Task: estimate the r2SCAN+rVV10 result for V_O^{0} (next to 1 Ni and 2 Ti) in NiO5Ti2 in No. 63 (48-atom supercell) (remark: doubtful: the cell isn't fully relaxed).
Answer: total spin magnetic moment of the cell 12 Bohr magnetons and maximum atom-resolved spin moment 1.660 Bohr magnetons

Task: estimate the vdW-DF-C09 result for V_Mg^{0} (next to 5 Al, 8 Mg and 1 Sr) in Al5Mg7Sr in No. 8 (26-atom supercell).
Answer: density of electronic states g(E) within roughly 0.4 eV on either side of the Fermi level 0.414 states/eV per atom

Task: estimate the TM result for GaSc2Zn in No. 123.
Answer: density of electronic states g(E) within roughly 0.4 eV on either side of the Fermi level 0.623 states/eV per atom

Q: What does r2SCAN+D3(BJ)-ATM give for Ag_In^{0} (next to 9 Ag and 3 In) in Ag5In4 in No. 2 (36-atom supercell)?
A: The density of electronic states g(E) within roughly 0.4 eV on either side of the Fermi level is 0.316 states/eV per atom.

Q: What does r²SCAN give for the (100) surface of Zr2AuGe2 in P4/mbm (10.2 Å film)?
A: The density of electronic states g(E) within roughly 0.2 eV on either side of the Fermi level is 0.634 states/eV per atom.

Q: What does HSE06 give for Zr6Bi2As in P31m?
A: The density of electronic states g(E) within roughly 0.4 eV on either side of the Fermi level is 0.600 states/eV per atom.

Task: estimate the r²SCAN result for Au substituting for Ta (12-fold site) in Ta3B2 in P4/mbm (1 in 18).
Answer: ΔE_sub 1.82 eV

Q: What does HSE06 give for the (110) surface of Y4N2STe2 in C2/m (11.1 Å film)?
A: The surface energy is 0.72 J m-2.

Q: What does revTPSS give for V_Ga^{0} (site 2 of 3) in AlGa3N4 in No. 160 (32-atom supercell)?
A: The total spin magnetic moment of the cell is 1 Bohr magnetons and the maximum atom-resolved spin moment is 0.519 Bohr magnetons.

Q: What does HSE06 give for a thin film exposing the (001) face of sodium antimony disulfide (approx. thickness 11 Å, Tl instead of the outermost Na)?
A: The electron affinity (EA) is 3.67 eV.

Task: estimate the r²SCAN result for InPbPd in No. 46.
Answer: density of electronic states g(E) within roughly 0.4 eV on either side of the Fermi level 0.367 states/eV per atom, G_Hill 28.26 GPa, Young's modulus (Voigt–Reuss–Hill average) 75.87 GPa, mixing enthalpy with respect to I4/mcm PdIn2 and I4/mcm PdPb2 4.799 meV/atom, polycrystalline Poisson's ratio ν (Hill average) 0.343 and polycrystalline longitudinal sound velocity 3.297 km s⁻¹

Task: estimate the PBEsol result for the (100) PdRh3 surface in No. 139 (slab thickness = 7.6 Å).
Answer: work function Φ 5.27 eV

Q: What does HSE06 give for Al5Ca4GaPt8Si2 in No. 5 (closely spaced dopants) (remark: doubtful: it includes the strain energy of another functional's geometry)?
A: The E(pair) − E(isolated defects) is 0.004 eV.

Q: What does HSE06 give for Hf_Zr in OScZr3 in No. 166 (substitution level 1/21)?
A: The density of electronic states g(E) within roughly 0.4 eV on either side of the Fermi level is 0.716 states/eV per atom.

Q: What does PET-OMat-S (machine-learned potential) give for In_i^{0} in Al7InN8 in No. 8 (32-atom supercell, elemental reference states)?
A: The formation energy E_f is 10.59 eV.

Task: estimate the vdW-DF-C09 result for La4Se3Sn in No. 139.
Answer: density of electronic states g(E) within roughly 0.2 eV on either side of the Fermi level 0.460 states/eV per atom

Task: estimate the r2SCAN+rVV10 result for Al_Ni in IrNiO6Sr3 in No. 167 (substitution level 1/4).
Answer: total spin magnetic moment of the cell 9 Bohr magnetons and maximum atom-resolved spin moment 1.656 Bohr magnetons

Task: estimate the r²SCAN result for the (101) surface of Y5Sc4Rh4 in I4/m (11.8 Å film).
Answer: work function Φ 3.06 eV

Q: What does r²SCAN give for the (001) AsMgPd2 surface in No. 63 (slab thickness = 14.4 Å)?
A: The work function Φ is 4.04 eV.

Q: What does r²SCAN give for the (100) AgCaGeNi surface in No. 129 (slab thickness = 3.9 Å)?
A: The work function Φ is 4.03 eV.

Q: What does PET-OMAD-S (machine-learned potential) give for MoPtTaTi in No. 139?
A: The bulk modulus B is 208 GPa.

Task: estimate the PBEsol result for the (11-20) surface of Ti3MoC3N in R3m (7.6 Å film).
Answer: density of electronic states g(E) within roughly 0.2 eV on either side of the Fermi level 0.418 states/eV per atom

Task: estimate the PBEsol result for V_Ca^{0} (3-fold site) in BCa2N in No. 12 (24-atom supercell, elemental reference states).
Answer: formation energy E_f 2.52 eV

Q: What does PBEsol give for the (110) cubic cesium silver iron chloride surface (slab thickness = 7.1 Å) (remark: not the ground state)?
A: The surface energy is 0.19 J m-2.